Simulation summary

PBEsol gives the band of the bend of OH bonded to Hf and Zr (mixed with the Zr-O stretch of OH bonded to Hf and Zr; the 3rd highest in wavenumber of 3 such; one mode per cell) at the reacting site after the step Zr-O-H* + HfCl4 → Zr-O-HfCl3* + HCl (earlier: ZrCl4 binds at O-H and loses Cl as HCl, then H2O replaces the grafted group's Cl with OH, releasing HCl (three times)) on OH-terminated α-cristobalite SiO2(101) with 4.9 single Si-OH groups per nm² (supercell cross-section 1.6 nm²) (remark: not checked against measurements; the product may have lower forms; rough, from few k-points) a sum of the two in-plane components of the infrared intensity per cell of 160 km/mol.